We ran r2SCAN+rVV10//rev-vdW-DF2 on the elementary step WO2I* + * → WOI* + O* on W(110) (remark: the same calculation in rev-vdW-DF2 missed its lab check; the saddle has no imaginary mode on a rigid slab) and found that its activation barrier relative to the adsorbed reactant is 0.35 eV.
We ran PBEsol + Boltzmann transport on Mo(211) (bcc, clean flat surface) ((1×1) slab) (remark: the same calculation in r2SCAN missed its lab check) and found that its diffusivity of surface scattering, 1 - p (0 if perfectly specular) is 0.413, its dρ/d(1/t) per surface in the thick-film limit, averaged over transport directions is 4.61 μΩ cm nm, its Δρ·d per surface, thick-film limit, I ∥ [1-1-1] is 3.65 μΩ cm nm, its Δρ·d per surface, thick-film limit, I ∥ [01-1] is 5.57 μΩ cm nm, its 1 - p, unrelaxed (0 for a specular surface) is 0.446 and its slope of film resistivity versus inverse thickness per surface, thick-film limit, if surface scattering were fully diffuse is 11.14 μΩ cm nm.
We ran DFT-HSE06 on an O atom (bonded to 3 Hf at 1.99 to 2.07 Å; 3.7 Å from the defect's centre; 3.3 Å into the amorphous HfO2 from the interface) at an O vacancy (charge 0; 5.5 Å into the amorphous HfO2 from the interface) in a stack of a-HfO2-coated a-SiO2 (remark: one small model of the interface) and found that its ground-state intrinsic atomic orbital (IAO) charge on the oxygen atom is -0.69 e.
We ran HISS on near-interface oxygen vacancy in a-Al2O3/a-In3GaZn2O8 (z = 1.4 Å into a-In3GaZn2O8 (z = 0 at interface 2), bonding neighbors: 1 Ga, 2 In, 1 Zn) (remark: one site in one model; not converged with the cell's size; a lower structure may be missing; the same calculation in HSE06 missed its lab check) and found that its effective correlation energy U_eff at charge state +1 is -0.84 eV.
We ran transition-state theory on RPBE//r2SCAN+rVV10 on the reaction O-BCl2* + NH3 → O-BCl(NH2)* + HCl (co-reactant's ligand exchange; following O-H* + BCl3 → O-BCl2* + HCl; the grafted B is bonded to one O of the surface) on α-cristobalite SiO2(101) with 4.9 single silanols per nm² (1.63 nm² cell) (remark: r2SCAN+rVV10 missed its lab check on barriers; the products lie above the transition state) and found that its lg(r/s⁻¹) per free surface site, gas → TS, 1 Torr, 400 °C is 2.0, its log10 of the surface reaction rate constant in s⁻¹, starting from the adsorbed state, at 100 °C is 3.1, its log10 of the surface reaction rate constant in s⁻¹, starting from the adsorbed state, at 200 °C is 5.3, its log10 of the surface reaction rate constant in s⁻¹, starting from the adsorbed state, at 300 °C is 6.7 and its log10 of the surface reaction rate constant in s⁻¹, starting from the adsorbed state, at 400 °C is 7.7.
We ran PBEsol on HSE06+D3(BJ) geometries on the model's 7 O atoms bonded to two Hf and one H in the amorphous HfO2 in a stack of amorphous HfO2 on monolayer WSe2 (remark: atoms' shifts narrowly missed their lab check; one small model of the interface) and found that its avg. initial-state O 1s CLS vs. mean BE in the a-HfO2 interior is 0.51 eV, its minimum initial-state O 1s core-level shift relative to the mean line inside the amorphous HfO2 is 0.10 eV and its highest O 1s core-level BE shift excluding final-state effects, referenced to the mean line inside the amorphous HfO2 is 0.79 eV.
We ran PBEsol ΔSCF on r2SCAN+rVV10 geometries on a C atom (bonded to 2 H, N and C) of intact adsorbed HNEtMe on am-Al2O3 with a surface OH concentration of 7.2 per nm² (coverage 0.90 × 10¹⁴ cm⁻²) (remark: not checked against measurements; one small patch, and a learned potential made the glass; the surface is metastable, as it has a lower form) and found that its core-level C 1s binding-energy shift (relative to C bonded to 2 H, N and C in gaseous HNEtMe) is -0.17 eV.
We ran rev-vdW-DF2 on CH3NC(CH3)NCH2 adsorbed on the SiCl-precovered (6.8 nm⁻²), Co/Si-terminated CoSi(100) surface (in-plane cell area 1.17 nm²) (remark: the layer rearranges into a higher form than its reference, and a lower one may exist; an adsorbed state may be short-lived; the layer has a lower arrangement that the search missed) and found that its minimum adsorbate–surface C–Si distance is 1.95 Å, its minimum adsorbate–surface N–Co distance is 1.95 Å, its minimum adsorbate–surface N–Si distance is 1.85 Å, its max. C-N bond length (adsorbate) is 1.47 Å and its C-C bond length of the adsorbed species is 1.49 Å.
We ran r2SCAN+rVV10//rev-vdW-DF2 on the elementary step PH2* + * → PH* + H* on Rh(111) (remark: not checked against measurements; the slab's lower magnetic state isn't used) and found that its ΔE of reaction with adsorbates at infinite separation is -0.81 eV.
When the reaction SiH4(g) → SiH3* + H* (dissociative adsorption) at the two atoms of one dimer (bare Ge and bare Ge) on bare germanium (001) wafer surface, 2×1 reconstructed (A = 2.56 nm² per surface cell) is calculated with HSE06-D3(BJ)//r2SCAN+rVV10 (remark: not checked against measurements), the precursor-state adsorption energy before reaction (negative = bound) is -0.48 eV and the reaction energy ΔE, separated reactants → product is -1.60 eV.
When a-Ta4N (spin-degenerate calculation) is calculated with DFT-r2SCAN (remark: not checked against measurements; a learned potential made the glass), the material density is 15.50 g cm⁻³ and the density of states at the Fermi level is 0.56 states/(eV atom).
When the V(N)–P(Si) center in β-silicon nitride (charge -3, spin 1/2, on the N site with 3 Si at a mean 1.74 Å, about Cs symmetry, nucleus: Si with 3 N at 1.75 to 1.77 Å and 1 P at 2.16 Å, 2.16 Å from the atom with the most spin, mean of 2 alike) is calculated with DFT-HSE06 (remark: its atoms moved far from the named sites; the isotropic part lacks core polarization), the ²⁹Si A-tensor principal component of least magnitude is -2.92 MHz, the intermediate-magnitude principal value of the ²⁹Si hyperfine tensor is 7.51 MHz and the ²⁹Si HF tensor principal value A_ii (largest in magnitude) is 10.2 MHz.
When single Sr atom on freestanding pristine monolayer GaS (at the minimum-energy position) is calculated with r2SCAN+rVV10, the absolute out-of-plane displacement from the sheet mid-plane is 4.07 Å, the net atomic charge of Sr from Bader analysis is 1.56 e, the Hirshfeld moment on Sr is 0.00 μ_B, the M_tot is 0 μ_B and the nearest-neighbor Sr–S distance is 2.71 Å.
When V(In) in IGZO (space group P2/m) (Ga and Zn ordered in rows, charge -1, spin 1, on the In site with 6 O at a mean 2.19 Å, about C2h symmetry, nucleus: Ga with 5 O at 1.87 to 2.17 Å, 4.8 Å from the atom with the most spin, mean of 4 alike) is calculated with r2SCAN on HSE06 geometries (remark: this charge is never the stable one; the isotropic part lacks core polarization; in a test radical the isotropic part was over 25% off the all-electron value), the isotropic hyperfine parameter a(⁶⁹Ga) is -3.76 MHz and the anisotropic part (A∥ − a_iso)/2 of the ⁶⁹Ga hyperfine interaction is 0.15 MHz.
When NHNH_ads on ruthenium (10-11) is calculated with optB88-vdW//rev-vdW-DF2 (remark: the same calculation in rev-vdW-DF2 missed its lab check), the binding energy to the surface (negative if bound) is -3.32 eV and the E_f (vs. NH3(g), H2(g)) is -0.15 eV.
We ran rev-vdW-DF2 on Al_3/Si(100)-p(2×2), clean, asymmetric dimers (lowest-energy geometry found, no chemical reaction with the support) (remark: the same calculation in r2SCAN+rVV10 missed its lab check) and found that its binding energy per atom relative to isolated adatoms (positive = bound) is 0.53 eV, its energy required to detach a single atom from the cluster onto the bare surface as an isolated adatom is 0.57 eV, its energy per atom relative to the bulk metal is -0.13 eV and its average binding energy per atom of the supported cluster, free-atom reference (positive = bound) is 3.47 eV.